1. Pt9In2Sb (P4/mmm): r2SCAN average interband dielectric loss factor ε″ over the 800–2500 nm band 31
2. intermetallic NbCuZnGa (Pmmm): r2SCAN average interband dielectric loss factor ε″ over the 800–2500 nm band 20